We ran r²SCAN + a Boltzmann size-effect model on Mg2Cu3Si [P63/mmc] ((11-20) top surface, current in that plane and perpendicular to [0001], single crystal with fully diffuse surfaces) (remark: not checked against measurements; its bulk resistivity comes from a calculation that missed its lab check) and found that its film resistivity ρ at t = 5 nm, T = 295 K is 31.7 micro-ohm cm, its film resistivity ρ at t = 10 nm, T = 295 K is 21.3 micro-ohm cm and its film resistivity ρ at t = 20 nm, T = 295 K is 15.5 micro-ohm cm.
We ran LAK on r²SCAN geometries on an O atom (bonded to 4 Zn; 3.68 Å from the defect) at interstitial H (charge -1; as H on metal; nearest metals Zn at 1.6 Å, In at 2.1 Å, Zn at 2.6 Å, Zn at 3.2 Å and Zn at 3.2 Å) in a-InZnO (In:Zn = 1:5) (remark: such values missed their lab check; a learned potential made the glass; usually not the lowest form at this charge) and found that its C_Q (e²qQ/h) of ¹⁷O is -1.64 MHz.
We ran rev-vdW-DF2 on the reaction Mo(HN(CH3)2)(N(CH3)2)2(NH)* → Mo(N(CH3)2)2(NH)* + HN(CH3)2* on Mo/N-terminated β-Mo2N(001) (remark: this method missed its lab check; the barrier may be too low, as DFT didn't follow the whole path) and found that its forward activation barrier from the adsorbed reactant is 0.87 eV.
We ran rev-vdW-DF2 on an adlayer of EtCp on Mo(110) (1.12 nm² cell) and found that its work function for an areal density of 3.6 adsorbates per nm² is 3.35 eV and its adsorbate Bader charge, averaged over the adlayer, at 3.6 adsorbates/nm² is -1.12 e.
When O3(ads) on Ir(111) (1.2 CH3C5H4/nm² preadsorbed) (1.61 nm² cell) is calculated with r²SCAN+rVV10//rev-vdW-DF2 (remark: the same calculation in rev-vdW-DF2 missed its lab check on clean surfaces; an adsorbed state may be short-lived; it may split as it lands), the binding energy to the surface (negative if bound) is -3.30 eV.
We ran r²SCAN+rVV10 on AsH3 adsorbed on bare rutile SnO2(110) (coverage 0.78 per nm², intact) (remark: at best metastable, as a reacted form is lower in r2SCAN+rVV10) and found that its Bader charge on the adsorbate (net, positive for electron loss) is 0.26 e and its adsorption-induced change in vacuum level, ΔE_vac is -0.83 eV.
When Sn substituting for As at the (111) coherent twin boundary in gallium arsenide (GaAs) [F-43m] (a rotation twin, charge -1, relative to its site in the bulk on the polar fault's lower-energy side) is calculated with r²SCAN (VASP) (remark: not checked against measurements; uncertain by about 0.005 eV from the potential step across the fault), the relative energy of the site with local hexagonal stacking 1.2 Å from the fault midplane on the cation-face side is -0.013 eV, the relative energy of the site in a cubic-stacked layer 2.1 Å from the fault centre towards the anion-terminated face is -0.001 eV, the site energy ΔE in a cubic stacking environment, 4.5 Å from the centre of the planar defect towards the cation-terminated face is 0.000 eV and the relative energy of the site in a cubic-stacked layer 5.3 Å from the fault centre towards the anion-terminated face is -0.001 eV.
When the reaction O-[C4H12NSi]* + HfCp2Me2 → O-Hf(C5H5)2Me* + [C4H12NSi]Me (HfCp2Me2 = bis(cyclopentadienyl)dimethylhafnium) at a full inhibitor layer of bis(dimethylamino)dimethylsilane (bound by SiMe2(NMe2)2 + H* → SiC4H12N* + C2H7N; 1.7 per nm²) on OH-terminated amorphous HfO2 (6.7 OH nm⁻²) (1.19 nm² cell, gas at 10 Pa) is calculated with transition-state theory on HSE06-D3(BJ)//r²SCAN+rVV10 (remark: not checked against measurements; a higher saddle may lie on the way; from a constrained structure, not a true saddle; one patch of a glass that a learned potential made; with estimated vibrations), the common logarithm of the forward reaction rate coefficient (per second, from the adsorbed state) at 250 °C is -22.7.
When ZnO [P63mc] (wurtzite structure, in tension along [2-1-10], other stresses relaxed) is calculated with r²SCAN, the transverse strain perpendicular to the loading direction and to [0001] at 15% tensile strain is -8.1 %, the transverse strain perpendicular to the loading direction and to [0001] at 17.5% tensile strain is -9.9 %, the transverse strain perpendicular to the loading direction and to [0001] at 18.8% tensile strain is -11.0 % and the transverse strain perpendicular to the loading direction and to [0001] at 20% tensile strain is -12.2 %.
We ran HSE06 (partly with r²SCAN force constants) + T-matrix and Boltzmann transport on H on O's site in bixbyite In2O3 [Ia-3] (charge +1, no free-carrier scattering, 1e20 defects/cm³) (remark: the same calculation in r2SCAN missed its lab check on dopants that give free carriers; rough, as an atom is too loosely held to be harmonic) and found that its mean rate of pure mass-difference scattering of phonons by defects at 0.5 THz is 0.00024 ns⁻¹, its mean rate of pure mass-difference scattering of phonons by defects at 1 THz is 0.0036 ns⁻¹, its mean rate of pure mass-difference scattering of phonons by defects at 1.5 THz is 0.017 ns⁻¹, its mean rate of pure mass-difference scattering of phonons by defects at 2 THz is 0.050 ns⁻¹, its mean rate of pure mass-difference scattering of phonons by defects at 3 THz is 0.18 ns⁻¹ and its mean rate of pure mass-difference scattering of phonons by defects at 4 THz is 0.21 ns⁻¹.
We ran r²SCAN+rVV10 on the etch step (*Si)SiBr3 → *SiBr + SiBr2(g) (SiBr2 leaving; once the site has reacted with 2 HBr) on hydrogen-passivated Si(100)-2×1 surface with one hydrogen atom on each dimer atom (1.18 nm² cell) (remark: not checked against measurements; may include the relief of strain in an etched pit) and found that its reaction energy (to the adsorbed products, before desorption) is 1.31 eV.
When the reaction O-HfCl3* + glycol → O-HfCl2(OCH2CH2OH)* + HCl (co-reactant's ligand exchange; following O-H* + HfCl4 → O-HfCl3* + HCl; the grafted Hf is bonded to one O and one OH of the surface) on α-cristobalite SiO2(101) with single silanols (one OH per surface Si) at 4.9 per nm² (1.63 nm² cell) is calculated with r²SCAN+rVV10, the d(H–Cl) at the TS (bond formed) is 1.57 Å, the d(Hf–O) at the TS (bond formed) is 2.04 Å, the d(O–H) at the TS (bond cleaved) is 1.18 Å, the d(Hf–Cl) at the TS (bond cleaved) is 3.56 Å and the lower limit of the transition-state imaginary frequency is 100 cm-1.
We ran HSE on N_S–V_S complex with both defects in the same S plane of free-standing monolayer 2H-WS2 (remark: such values missed their lab check) and found that its (+/0) charge transition level above the VBM is -0.08 eV, its (+/0) charge transition level below the CBM is 2.45 eV, its ε(+1/0) − E_vac is -6.20 eV, its (0/−) charge transition level above the VBM is 0.92 eV, its (0/−) charge transition level below the CBM is 1.44 eV and its ε(0/-1) − E_vac is -5.19 eV.
We ran scalar-relativistic MP2 on an isolated pair of neutral Cd and Tl atoms (lowest electronic state found, head-on collision, by centre-of-mass energy) (remark: not checked against measurements) and found that its distance of closest approach at 300 eV is 1.024 Å.
When interstitial copper (Cu_i) in cubic boron arsenide is calculated with DD-RSH-CAM + a hydrogenic model with r²SCAN's band mass (remark: a lower state may be missing; less sure for a partly filled d or f shell; this method missed its lab check), the (+/0) charge transition level above the VBM is 1.75 eV and the (+/0) charge transition level below the CBM is 0.05 eV.
We ran transition-state theory on ωB97M-V//r²SCAN+rVV10 with a CCSD(T) cluster correction on the etch step (*N)2(*NH)Si(NH2) + HF(g) + HF(g) → (*N)2(*NH)SiF + HF(g) + NH3(g) (HF replacing NH2, with a second HF as the proton's relay) on β-phase Si3N4(0001) with mixed surface termination, 6.0 NH2 plus 6.0 NH per nm² (1.50 nm² cell) (remark: r2SCAN+rVV10 missed its lab check on barriers; a higher saddle may lie on the way; the saddle covers only a later part of the step) and found that its log10 of the rate constant (s⁻¹) from an intermediate at 25 °C is -7.4, its log10 of the rate constant (s⁻¹) from an intermediate at 250 °C is 1.3 and its log10 of the rate constant (s⁻¹) from an intermediate at 600 °C is 5.9.
When w-Al0.67Sc0.33N:In with In at 8.33% of cation sites (stress-free, one quasi-random Al28Sc16In4N48 cell, uniform polarization reversal through the layered hexagonal structure) is calculated with r²SCAN (remark: the same calculation in r2SCAN+rVV10 missed its lab check; real films switch at far lower fields), the intrinsic Ec from the steepest slope of the path (forward) is 15.2 MV/cm and the homogeneous-switching coercive field from the path's steepest slope, backward is 15.6 MV/cm.
We ran r²SCAN+rVV10 on P21/c Hf0.5Zr0.5O2 with 3.12% of the cations replaced by Ba, charge-balanced by O vacancies at 1.56% site concentration (clamped to the polar phase's (111) plane at 0% biaxial strain, in its own lowest orientation, one quasi-random Zr16Hf15BaO63 cell) (remark: the monoclinic phase is strongly distorted) and found that its effective CN of O is 3.1 and its average bond length lav of O is 2.126 Å.
When the Si–Br cleavage reaction of SiH3-Br with HF2⁻ in water (3 further explicit waters, etchant at 1 mol/L, associative path) is calculated with r²SCAN-D4/SMD//B3LYP-D4 (remark: this method missed its lab check; the change with temperature is unreliable; rough, as its top isn't a saddle), the log₁₀(k_TST/s⁻¹) per bond (80 °C, [etchant] = 1 M) is 7.7.
When the second transition state in the aqueous cleavage of the B-O bond of B(OH)2-OSi(OH)3 (a cluster model of borosilicate glass) by HCl (3 further explicit waters, etchant at 1 mol/L, its parts already together, associative path; at this point: H transfer) is calculated with ωB97M-V/SMD//B3LYP-D4, the Wiberg bond index of the B–O bond to the leaving group is 0.64, the IAO-derived charge of the boron center is 0.75 e and the IAO charge q(O) of the leaving atom is -0.79 e.
We ran r²SCAN+rVV10 on the reaction Zr-O + H2O → Zr-OH + H-O of one molecule with one Zr-O bond in amorphous ZrSiO4 (at one 2.12 Å bond picked as typical, with the attacked Zr bonded to 7 O, and the leaving O to 3 Zr at angles of 109° and 132° to the bond) (remark: barely checked against measurements; a learned potential made the glass; other bonds change too; probably about 0.2 eV too low, to judge by coupled cluster on molecules; the search is unsure in glasses with a metal; includes the molecule's move from another atom, where it may react more easily; the attacked bond doesn't fully break) and found that its activation energy relative to the molecule's lowest-energy state next to the bond is 2.30 eV.
When MnP-type nickel monosilicide is calculated with RPBE (remark: not checked against measurements), the electron-phonon interaction constant lambda is 0.233, the electron–phonon transport coupling parameter λtr for current along a is 0.287, the transport electron-phonon coupling constant λtr along b is 0.295, the transport electron-phonon coupling strength λtr for current along c is 0.227 and the ω_log is 22.0 meV.
We ran BEEF-vdW on rescaled rev-vdW-DF2 geometries on one Sn-for-Al substitution 1.1 Å deep in Al3Ti(110) with Al termination (remark: the same calculation in rev-vdW-DF2 missed its lab check on pure metals) and found that its substitutional energy of Sn at the Al site (reference states: crystalline α-Sn and Al) is 0.21 eV and its solute segregation energy (zero at the corresponding site 4.0 Å deep, negative where this site is more stable) is -0.52 eV.
When an excess K atom in non-crystalline Na2Si2O5 (charge +1, Fermi level at mid-gap, mean over cells' lowest sites) is calculated with r²SCAN+rVV10 on r²SCAN geometries (remark: not checked against measurements; a learned potential made the glass), the dissolution energy relative to bulk K is -1.98 eV and the E_sol (ref. free K atom) is -2.90 eV.
When the isolated neutral Xe–Bi diatomic system (lowest electronic state found, spin-unrestricted) is calculated with scalar-relativistic r²SCAN, the twice the total spin projection (2S_z) at 3 Å is 3, the twice the total spin projection (2S_z) at 3.25 Å is 3, the twice the total spin projection (2S_z) at 3.5 Å is 3, the twice the total spin projection (2S_z) at 3.75 Å is 3 and the twice the total spin projection (2S_z) at 4 Å is 3.
We ran ωB97X-D3(BJ) on gaseous Sn(allyl) (name: (allyl)tin) and found that its ZPE is 1.887 eV.
When a Ga atom (bonded to 4 O; 3.95 Å from the defect) at interstitial H (charge -1; as a hydroxyl; nearest metals Ga at 2.3 Å, Zn at 2.4 Å, Ga at 2.5 Å, Ga at 2.6 Å and Ga at 2.7 Å) in a-GaZnO (Ga:Zn = 5:1) is calculated with LAK on r²SCAN geometries (remark: such values missed their lab check; a learned potential made the glass; metals trap two of the electrons, and in HSE06 such forms are almost never as stable as charge +1; includes a lasting rearrangement of the glass), the gallium-71 quadrupolar coupling C_Q is -19.7 MHz.
When the F_O defect in a-Ga-Zn-O (Ga/Zn = 1/5) (at an O site originally bonded to Ga at 1.80 Å, Zn at 1.89 Å, Zn at 1.98 Å) is calculated with HSE (remark: a learned potential made the glass; not checked against measurements; one site in one model; the ion has left its site, so it's more like an interstitial near a neutral vacancy), the (+/−) charge transition level below the CBM is -0.78 eV.
When the gas-phase dissociative ionization e⁻ + ZnMe(Me-amd) → ZnMe + Me-amd⁺ (rearranged) + 2 e⁻ (Me-amd: N,N'-dimethylacetamidinato) is calculated with B2GP-PLYP-D3(BJ)//ωB97X-D3(BJ) (remark: not checked against measurements), the Eth (thermochemical, 0 K) is 11.87 eV.
We ran LAK on r²SCAN geometries on an O atom (bonded to 1 In and 2 Ga; 3.53 Å from the defect) at interstitial H (charge -1; as H on metal; nearest metals Zn at 1.7 Å, In at 1.8 Å, Zn at 2.9 Å, In at 3.2 Å and Ga at 3.3 Å) in low-density a-InGaZnO4 (ρ = 4.75 g/cm³) (remark: such values missed their lab check; a learned potential made the glass; usually not the lowest form at this charge) and found that its C_Q (e²qQ/h) of ¹⁷O is 4.87 MHz.
When crystalline InGaZnO4 (R3m) at a substitutional Hf doping level of 3.1×10²¹/cm³ (Zn-site fraction 25%) (crystal with Ga and Zn in separate layers, periodic array of neutral dopants, at the undoped r2SCAN lattice, no spin-orbit coupling) is calculated with LAK on r²SCAN geometries (remark: not checked against measurements), the CBM shift upon doping, with host-core alignment is -0.125 eV, the remaining spectral weight at the bottom of the conduction band is 98 % and the fraction of the conduction band edge state on hafnium is 2.1 %.
We ran ωB97M-V//ωB97X-D3(BJ) on dissociative electron ionisation of an isolated RhFCl molecule giving neutral RhCl, F⁺ and 2 outgoing electrons (remark: not checked against measurements) and found that its Eth (thermochemical, 0 K) is 21.35 eV.